First-principles data

compound & symmetry & system & theory & result \\
\hline
monoclinic MoVSn$_2$Se$_8$ & No. 10 & under 6 GPa & rev-vdW-DF2 & d$_{max}$ from V to its first coordination shell 2.485 angstrom; ΔV/V -9.975 % \\
monoclinic TiIrNi$_2$Si$_4$ & No. 6 & - & SevenNet-l3i5 (machine-learned potential) & Hill shear modulus 50.20 GPa; Young's modulus (Voigt–Reuss–Hill average) 135.8 GPa; ν (Hill average) 0.352; longitudinal sound velocity v$_l$ (polycrystalline) 5.399 km s⁻¹; v$_t$ (polycrystal) 2.580 km s⁻¹; Debye temperature from elastic wave velocities 368.1 K \\
monoclinic Nb$_3$MoS$_8$ & No. 8 & - & PBE+D3(BJ) & atomic volume 18.1 Å^3/atom \\
orthorhombic ZrTi$_2$VC$_4$ & No. 47 & - & GFN1-xTB (tight binding) & atomic volume 9.9 Å^3/atom \\